Simulation summary

- zinc-blende gallium monoarsenide: GW (G0W0@PBE) computed smallest valence-to-conduction band gap at the same k-point 1.313 eV; vs experimental value: band gap = 1.43 eV (bulk)
- Cu3Au-type Pt₃Sn, P = 7.5 GPa: r2SCAN (remark: without LO-TO splitting) highest optical phonon frequency at Γ 187 cm^-1
- BaSrTi2O6 (Pm), +0.75% uniaxial strain along [010]: PBEsol atomic volume 12 Å^3/atom
- WMo₂ (No. 69), under uniaxial strain of +2% in the [001] direction: PBEsol unit-cell parameter a 3.127 angstrom, b-axis lattice constant 4.402 angstrom, unit-cell parameter c 13.60 angstrom, D_calc 13.33 g cm⁻³, average nearest-neighbor distance ⟨d_NN⟩ 2.700 angstrom, min. W–1NN distance 2.700 angstrom
- Pb₂ZrRuO₆ (No. 123): MACE-MPA-0 (machine-learned potential) atomic volume 14 Å^3/atom
- InAlO₃ (No. 167): HSEsol computed band gap 3.6 eV
- W2Mo2SeTe7 (Pm): optB88-vdW average DOS within approximately ±0.4 eV of the Fermi level 0.342 states/eV per atom
- TiNbAl6 (P4/mmm): PBEsol D_calc 4.032 g cm⁻³, average nearest-neighbor distance ⟨d_NN⟩ 2.697 angstrom, unit-cell parameter a 3.814 angstrom, unit-cell parameter c 8.572 angstrom, mean distance between the titanium site and the 12 closest atoms 2.803 angstrom
- PrCuAl3 (I4mm), +1.5% shear strain between [110] and [001]: PBEsol average DOS within approximately ±0.2 eV of the Fermi level 1.762 states/eV per atom, degree of spin polarisation around E_F 82.26 %, maximum site-projected spin moment 1.930 μ_B, strain energy per atom -1.197 meV atom⁻¹, shearing stress (τ) 0.946 GPa
- SnGe₂SiO₈ (No. 44): PBEsol direction-averaged hole mass m_h (harmonic mean) 1.315 mₑ
- Cd₂Zn₃Te₅ (No. 160): Stillinger-Weber (force field) elastic constant C44 16.80 GPa, polycrystalline Poisson's ratio ν (Hill average) 0.317, polycrystalline longitudinal sound velocity 3.648 km/s, transverse elastic wave velocity in the polycrystal 1.889 km/s, Debye temperature derived from elastic moduli 201.5 K
- TiMoN₂ (No. 187), under uniaxial strain of +1.2% in the [1-100] direction: PBE unit-cell parameter a 2.917 angstrom, unit-cell parameter c 5.395 angstrom, D_calc 7.235 g cm⁻³, average nearest-neighbor distance ⟨d_NN⟩ 2.144 angstrom, min. N–1NN distance 2.140 angstrom, longest N–neighbour distance in the first coordination sphere 2.163 angstrom
- Ge₂CO₂ (No. 119), ε_biax = +1% in the (001) plane: LDA atomic volume 11 Å^3/atom
- zirconium titanate (No. 8), under uniaxial strain of +1.6% in the [010] direction: rigid-ion Morse (force field) strain energy per atom 2.793 meV atom⁻¹, uniaxial tensile stress (negative in compression) 4.128 GPa
- Sn3Ge3Si4 (Imm2), -0.75% uniaxial strain along [010]: PBE (remark: doubtful) average DOS within approximately ±0.2 eV of the Fermi level 0.089 states/eV per atom
- Li₂Ga₂Se₃S (No. 8), (001)-plane biaxial strain: +2%, cell clamped out of plane: PBEsol average nearest-neighbor distance ⟨d_NN⟩ 2.364 angstrom, min. Ga–1NN distance 2.281 angstrom, longest Ga–neighbour distance in the first coordination sphere 2.562 angstrom